First-principles data

When the (101) facet of tetragonal MgZr2Ir3 intermetallic (P4/mmm) (slab thickness = 12.4 Å) is calculated with DFT-PBEsol, the workfunction is 3.68 eV.